| compound | case | method | remark | ΔE$_B$(Zn 1s, initial state) with respect to the pristine-film Zn average [eV] | defect-induced initial-state shift in the Zn 1s binding energy of the same atom [eV] |
|---|---|---|---|---|---|
| InGaZnO$_4$ with an amorphous structure | Zn atom (bonded to 3 O; to 4 O without the defect; 1.73 Å from the defect) at an O vacancy (charge 0; the missing O was bonded to 1 In, 1 Ga and 2 Zn; nearest metals Ga at 1.5 Å, Zn at 1.7 Å, In at 2.3 Å, Zn at 2.6 Å and Zn at 3.3 Å) | r2SCAN meta-GGA | not checked against measurements; a learned potential made the glass; with the core hole its sign may differ | 0.69 | 0.68 |